Simulation summary

crystal  space group  case  functional  remark  result
reaction CoCp2(g) + Si2H6(g) → CoSi2(s) + 5 C2H2(g) + 3 H2(g)  -  -  rev-vdW-DF2  this method missed its lab check, putting depositions too far uphill  reaction energy (electronic) 8.24 eV; ΔG<sub>rxn</sub> (200 °C, each gas at 1 bar) 3.65 eV; ΔG<sub>rxn</sub> (300 °C, each gas at 1 bar) 2.80 eV; ΔG<sub>rxn</sub> (400 °C, each gas at 1 bar) 1.94 eV
GaN(0001), with OH on three in four of the top Ga atoms and H2O on the rest  -  reaction O-H* + TiCl4 → O-TiCl3* + HCl (first ligand exchange), 1.05 nm² cell  ωB97M-V//r2SCAN+rVV10  r2SCAN+rVV10 missed its lab check on barriers; a higher saddle may lie on the way; other bonds change too; the polar slab has an unscreened field; the saddle may be that of another motion  surface reaction barrier from the adsorbed reactant, E<sub>act</sub> 1.39 eV; saddle-point energy relative to the separated reactants -0.05 eV; activation energy of the reverse step, largest rise from a minimum to a saddle 1.61 eV; effective energy barrier including the desorption step (largest climb from any state to any later state) 1.39 eV
W(110) + 0.5 ML O (2×1, 3-fold hollow) + 14.2 F(ads) per nm²  -  removal of one surface atom as WO2F2(g), 1.13 nm² cell  r2SCAN+rVV10  not checked against measurements; a rebuilt layer, which a real surface needn't reach; an upper bound  lowest removal energy found among the sites, with any ligands supplied by the surface 2.01 eV
amorphous In-Zn mixed oxide with a molar In-to-Zn ratio of 1:1  -  O atom (bonded to 1 In and 2 Zn; 2.84 Å from the defect) at interstitial H (charge -1; as H on metal; nearest metals Zn at 1.6 Å, In at 2.0 Å, Zn at 2.4 Å, Zn at 2.7 Å and Zn at 3.1 Å)  LAK on r2SCAN geometries  such values missed their lab check; a learned potential made the glass; usually not the lowest form at this charge; includes a lasting rearrangement of the glass  electric quadrupole coupling constant C_Q of the O-17 nucleus 3.37 MHz
wurtzite AlN  P63mc  Ga on Al's site next to a vacancy of N, net spin 0 μB at charge +3 and 1 μB at charge +2  DD-r2SCAN  -  E(+2/+3) - E<sub>VBM</sub> 1.28 eV; E<sub>CBM</sub> - E(+2/+3) 5.37 eV
tetragonal SrTiO<sub>3</sub>  -  V<sub>Ti</sub>-La<sub>Sr</sub>, charge -3, atom: O with 1 Ti at 1.80 Å, 1 La at 2.51 Å and 3 Sr at 2.52 to 2.84 Å, 2.1 Å from the defect  HSE06 ΔSCF on r2SCAN geometries  such values missed their lab check  O 1s XPS chemical shift vs. the equivalent site in the defect-free crystal -0.50 eV; ΔE<sub>B</sub>(O 1s) relative to the perfect-crystal O site average -0.50 eV
O vacancy with added 2 H near the interface of amorphous Al2O3 on ZnO(11-20)  -  0.5 Å into the ZnO from interface 1  DFT-HSE06  one site in one model; a metastable level; the passivant doesn't stay bonded at the defect; a nearby site is lower; a lower state of another sort isn't counted; this method missed its lab check  thermodynamic charge-state transition energy (+4/+3) from the valence band top of ZnO 1.97 eV
monoclinic HfO2  P21/c  B on Hf's site, charge +3, B relaxed off the site, like an interstitial beside a vacancy, no free-carrier scattering, averaged over directions  HSE06 (partly with r2SCAN force constants) + T-matrix and Boltzmann transport  the same calculation in r2SCAN missed its lab check on dopants that give free carriers; the defect's scattering is probably a little low; the host's anharmonic force constants fit less well than usual  critical defect concentration for a 10% drop in κ<sub>L</sub> at 300 K 2e+19 cm^-3; critical defect concentration for a 50% drop in κ<sub>L</sub> at 300 K 2.9e+20 cm^-3
α-cristobalite SiO<sub>2</sub>(101) with single silanols (one OH per surface Si) at 4.9 per nm²  -  reaction O-SiH(NMe2)2* + NH3 → O-SiH(NH2)(NMe2)* + HNMe2 (co-reactant's ligand exchange; following O-H* + SiH(NMe2)3 → O-SiH(NMe2)2* + HNMe2; the grafted Si is bonded to one O of the surface), 1.63 nm² cell  r2SCAN+rVV10  this method missed its lab check on barriers; a higher saddle may lie on the way; the saddle covers only a later part of the step; the saddle covers only part of the step; the saddle may be that of another motion  activation energy of the reverse reaction starting from the adsorbed products 0.54 eV
W substituting for Al at the metastable form of the coincidence interface of RuAl(110) with O-terminated α-quartz SiO2(0001)  -  substituting for Al 2.7 Å from the interface plane, one solute atom per 1.26 nm², matched at 10:6 surface cells, rotated by 0°, SiO2 strained by 1.1% and -1%  DFT-r2SCAN  not checked against measurements; an idealized interface, with no sites tried inside the SiO2; the partner has distorted; the clean interface may be only metastable; may not be fully relaxed; the host has moments that may be an artifact; the interface was relaxed in a higher electronic state  E<sub>seg</sub> relative to a substitutional site in bulk RuAl (negative if bound) 1.00 eV
decomposition of adsorbed CH<sub>3</sub>OH to adsorbed CH<sub>3</sub> and adsorbed OH on Mo(321) with 6.3 preadsorbed I atoms per nm²  -  1.11 nm² cell  harmonic transition-state theory on r2SCAN+rVV10//rev-vdW-DF2  the same calculation in rev-vdW-DF2 missed its lab check on clean surfaces' barriers; a structure isn't fully relaxed; the program warned about an electronic state  log10 of the forward rate constant in s⁻¹ at 200 °C 3.3; log10 of the forward rate constant in s⁻¹ at 300 °C 5.2; log10 of the forward rate constant in s⁻¹ at 400 °C 6.6; log₁₀(k_−1/s⁻¹), reverse step, per site with θ = 1 for each reacting adsorbate, T = 300 °C -8.4; log10 of the probability of reaction per impinging gas molecule at 300 °C, provided the layer does not block it -4.1
O vacancy plus H close to the interface between orthorhombic-phase Hf<sub>0.5</sub>Zr<sub>0.5</sub>O<sub>2</sub>(100) and amorphous Al<sub>2</sub>O<sub>3</sub>  -  0.0 Å into the amorphous Al2O3 from interface 1  DFT-r2SCAN  one site in one model; shallow levels aren't counted; the passivant doesn't stay bonded at the defect; its depth differs with its charge  stable charge q for E<sub>F</sub> at the VBM of orthorhombic Hf<sub>0.5</sub>Zr<sub>0.5</sub>O<sub>2</sub> 3 e; stable charge state with the Fermi level at the CBM of orthorhombic Hf<sub>0.5</sub>Zr<sub>0.5</sub>O<sub>2</sub> -1 e
GaP  -  point defect P<sub>i</sub>, net spin 0 μB at charge +1 and 1 μB at charge 0, in a metastable form at charge +1  DFT-r2SCAN  such values missed their lab check  full width at half maximum of the emission band at 0 K for electron capture at charge +1 0.11 eV
O at an interstitial site in amorphous In-Ga-Zn oxide (In:Ga:Zn = 2:1:1 at. ratio)  -  Fermi level at the conduction band minimum, against ½O2  HISS  a learned potential made the glass; not checked against measurements, and a related check on crystals missed  standard deviation of the formation energy over sites, charge state -2 0.33 eV
a Si dangling bond (backed by three O) near the interface of SiO2 on Si0.75Ge0.25(001) strained to Si  -  3.6 Å into the amorphous SiO2 from interface 2, total charge 0, reaction: Si• + H2O → Si-OH + H  DFT-r2SCAN  one path at one site in one model; the bonds that change differ from those named; the released atom ends up bonded, not free; more than one step, with one saddle converged; not checked against measurements  reverse reaction barrier 1.94 eV
C on O's site with added F near the interface of amorphous Al2O3 on amorphous InGaZnO4  -  1.2 Å into the amorphous InGaZnO4 from interface 1  DFT-HSE06  one site in one model; one charge is only metastable; the glass itself may hold the carrier; includes a wider rearrangement of the stack; its depth differs with its charge; this method missed its lab check  E(0/-1) − E<sub>V</sub>, with E<sub>V</sub> of amorphous InGaZnO<sub>4</sub> 3.07 eV
(0001) face of beta-Si<sub>3</sub>N<sub>4</sub> carrying 6.0 NH<sub>2</sub> and 6.0 NH groups per square nanometer  -  etch step (*N)SiF3 + SF4(g) → *N(SF3) + SiF4(g) (SF4 breaking the last Si-N back bond; once the site has reacted with 2 HF; the site also has a dative bond), 1.50 nm² cell  HSE06-D3(BJ)//r2SCAN+rVV10  not checked against measurements; a better way to the gas may need less; other bonds change too; the reference surface relaxed to a lower form  desorption energy E<sub>des</sub> of the volatile product 0.31 eV
gas-phase conversion of Ti(CH<sub>3</sub>O)Cl<sub>3</sub> to Ti(CH<sub>3</sub>O)<sub>2</sub>Cl<sub>2</sub> via protonolysis by CH<sub>3</sub>OH with release of HCl  -  -  r2SCAN-D4//ωB97X-D3(BJ)  the same calculation in ωB97M-V missed its lab check on transition metals' reaction enthalpies  molar reaction enthalpy Δ<sub>r</sub>H at T = 298 K 0.0 kJ mol⁻¹
antipolar orthorhombic (Pbca) HfO2 with La on 12.5% of the cation sites, Si on 6.25% of the cation sites and compensating vacancies on 3.12% of the O sites  -  stress-free, one quasi-random Hf26La4Si2O62 cell  r2SCAN+rVV10  -  mean Bader charge on La atoms 2.16 e; mean Bader charge on Hf atoms 2.72 e; mean Bader charge on Si atoms 3.30 e; mean Bader charge on O atoms -1.39 e
a-InGaZnO (In:Ga:Zn = 1:4:1)  -  O atom (bonded to 1 In, 2 Ga and 1 Zn at 1.91 to 2.16 Å), defect-free, quenched sample 6  r2SCAN with semicore states  such values missed their lab check; a learned potential made the glass  electric quadrupole coupling constant C_Q of the O-17 nucleus -1.56 MHz
bulk MnCl2  R-3m  etch reaction MnCl2(s) + 2 N2H4(g) → MnCl2(N2H4)2(g)  RPBE//r2SCAN+rVV10  only r2SCAN+rVV10 has a lab check's verdict  net reaction energy per atom removed -0.62 eV
interstitial H at the metastable form of the coincidence interface of IrAl(110) with O-terminated α-quartz SiO2(0001)  -  one solute atom per 1.27 nm², matched at 10:6 surface cells, rotated by 0°, SiO2 strained by 1.4% and -0.6%  DFT-r2SCAN  not checked against measurements; an idealized interface, with no sites tried inside the SiO2; the partner has distorted; the clean interface may be only metastable; the host has moments that may be an artifact; the fracture surfaces are metastable; the conductor would break within itself first; the bare oxygen-rich face may have a lower form  free surface segregation energy, bulk IrAl interstitial site → IrAl fracture surface (negative when surface-bound) -2.83 eV
amorphous In-Ga-Zn oxide (In:Ga:Zn = 5:1:3)  -  Ga atom (bonded to 5 O; 3.51 Å from the defect) at an O vacancy with one H 3.8 Å away (charge -1; as H on metal; the missing O was bonded to 1 Ga and 2 Zn; the metals nearest to the vacant site are In at 1.6 Å, In at 1.8 Å, Zn at 1.9 Å, Zn at 3.5 Å and In at 3.6 Å)  HSE06 on r2SCAN geometries  such values missed their lab check; a learned potential made the glass; it may ionize in a larger cell; metals trap two of the electrons, and in HSE06 such forms are almost never as stable as charge +1  ⁷¹Ga quadrupolar coupling constant C_Q -25.1 MHz
nitrogen in-diffusion at Ru(10-10)  -  the most weakly bound atom of an adsorbed layer of 4.3 N atoms/nm² (3 per cell), with the others left on the surface, from its most stable site up to 2.15 Å deep to that 2.15 to 4.3 Å deep  RPBE + harmonic transition-state theory on rescaled rev-vdW-DF2 geometries and vibrations  not checked against measurements  log10 of the rate coefficient in 1/s at 200 °C -9.3; log10 of the rate coefficient in 1/s at 300 °C -5.4; log10 of the rate coefficient in 1/s at 400 °C -2.7